First-principles data

Li3Sr2Sn5 (Ibam), (021) surface / DFT (r2SCAN) / electron work function: 3.5 eV
(310) Li2Ag6Al surface (No. 136) / DFT (r2SCAN) / electron work function: 3.7 eV
(110) Heusler ScNi2Ga surface, non-spin-polarized / r2SCAN+rVV10 / electron work function: 4.0 eV
(001) Ba3Sn2 surface (No. 127) / r2SCAN+rVV10 / electron work function: 2.4 eV
(102) LaPd2Sb2 surface (No. 129) / DFT (r2SCAN) / electron work function: 4.0 eV
(111) Mg3Al2 surface (No. 213) / DFT (r2SCAN) / electron work function: 3.7 eV
CrB-type ZrAl (Cmcm), (021) surface / DFT (r2SCAN) / electron work function: 4.5 eV
(210) Ta4Ir surface (No. 87) / DFT (r2SCAN) / electron work function: 4.5 eV
(110) HfTa2N surface (No. 129) / DFT (r2SCAN) / electron work function: 4.0 eV
(01-15) PuNi3-type PrNi3 surface / DFT (r2SCAN) / electron work function: 3.0 eV
ThPt2Zn4 (I4/mmm), (321) surface / DFT (r2SCAN) / electron work function: 3.7 eV
Sc3Ni2Si3 (Cmcm), (010) surface, no spin / DFT (r2SCAN) / electron work function: 3.3 eV